PET-OMAD-S (machine-learned potential) gives ScInN2 (R-3m, #166) ((0001) in-plane biaxial strain of +1.2%) an energy relative to the unstrained cell of 4.277 meV/atom and a mean in-plane stress, positive in tension of 4.748 GPa.
GGA-PBE gives Na2SnPbI6 (P4/m, #83) a volume of 46 Å³/atom.
GGA-PBE gives In2Ga2AlN5 (C2221, #20) an electron effective mass of 0.10 m_e.
SevenNet-0 (machine-learned potential) predicts that Mn6InZnN2 (P4/mmm, #123) has a bulk modulus of 68 GPa.
GGA-PBE gives Fe2PBr (R-3m) (at 3 GPa) a volume of 15 Å³/atom.
GGA-PBEsol gives Al4NPAs2 (I-4) a formation energy of -0.6 eV/atom.
PBE+rVV10L predicts that LiV2O4 (P21/m, #11) (-3% uniaxial strain parallel to [001]) has a magnetic moment of 0.4 μB/atom.
GGA-PBE predicts that Mg6CdZnO8 (P4/mmm) (+0.75% biaxial strain in the (001) plane) has a volume of 10 Å³/atom.
DFT-LDA predicts that ZrNb (R-3m) (remark: doubtful: it includes the strain energy of another functional's geometry) has a formation energy of 0.3 eV/atom.
GGA-PBE predicts that MgGa2S2Se2 (C2, #5) (under biaxial strain of +2.25% in the (001) plane, other dimensions fixed) (remark: doubtful) has a hole mass (harmonic mean over directions) of 0.615 m_e.
rev-vdW-DF2 gives CrTaS4 (P-6m2, #187) ((0001) in-plane biaxial strain of +1.5%) a strain normal to the (0001) plane of -0.427 %.
GGA-PBE gives Sn3GeO8 (R-3, #148) a formation energy of -1.5 eV/atom.